DFT results

Na2PuBr2Cl4 in No. 12 | r2SCAN+rVV10 | saturation magnetization: 0.18 T
RaUS3 in Pnma | r2SCAN+rVV10 | saturation magnetization: 0.16 T
InPuBr4 in No. 15 | r2SCAN+U | saturation magnetization: 0.26 T
La4Ge2As in I-42d | DFT-r2SCAN | saturation magnetization: 0.034 T | spin polarization at the Fermi level: 20 %
Cs2PaBr2Cl4 in C2/m | r2SCAN+rVV10 | saturation magnetization: 0.038 T
KV(CO3)(PO4) in No. 4 | r2SCAN+U | saturation magnetization: 0.081 T
EuCrO4(OH) in P21/c | DFT-r2SCAN | saturation magnetization: 0.70 T
Sr8Pd2N in No. 12 | r2SCAN+rVV10 | saturation magnetization: 0.025 T | spin polarization at the Fermi level: 8 %
Zn2MnV3O8 in No. 12 | r2SCAN+U | saturation magnetization: 0.47 T
Y3Zn3Si in No. 44 | DFT-r2SCAN | saturation magnetization: 0.064 T | spin polarization at the Fermi level: 7 %
FePd5Pt2 in Pbam | DFT-r2SCAN | saturation magnetization: 0.57 T | spin polarization at the Fermi level: -32 %
TaNb3Mn8 in No. 1 | DFT-r2SCAN | saturation magnetization: 0.033 T | spin polarization at the Fermi level: 24 %
Mn4GeSe8 in No. 216 | DFT-r2SCAN | saturation magnetization: 0.60 T | spin polarization at the Fermi level: 66 %
Mn2AlCr3Se8 in No. 166 | DFT-r2SCAN | saturation magnetization: 0.73 T
MgRh3B in No. 44 | DFT-r2SCAN | saturation magnetization: 0.081 T | spin polarization at the Fermi level: -4 %
Fe5Sn in No. 65 | DFT-r2SCAN | saturation magnetization: 1.93 T | spin polarization at the Fermi level: -52 %
TiNiIrPt in Pmmm | DFT-r2SCAN | saturation magnetization: 0.15 T | spin polarization at the Fermi level: -45 %
Co3Pt in No. 139 | DFT-r2SCAN | saturation magnetization: 1.49 T | spin polarization at the Fermi level: -71 %; vs observed: Co3Pt (hexagonal, P63/mmc): saturation magnetisation = 1.382 T
Ag3Mn3TiS8 in R-3m | DFT-r2SCAN | saturation magnetization: 0.51 T | spin polarization at the Fermi level: 100 %
AgOs2F12 in P-1 | r2SCAN+rVV10 | saturation magnetization: 0.28 T | spin polarization at the Fermi level: 100 %
Cr4SbSe8 in No. 166 | DFT-r2SCAN | saturation magnetization: 0.43 T | spin polarization at the Fermi level: 89 %
Ni3RhPt12 in No. 123 | DFT-r2SCAN | saturation magnetization: 0.37 T | spin polarization at the Fermi level: -36 %
Mn2CoIr in No. 119 | DFT-r2SCAN | saturation magnetization: 0.45 T | spin polarization at the Fermi level: -50 %
EuFeP2O7 in No. 2 | r2SCAN+U | saturation magnetization: 0.26 T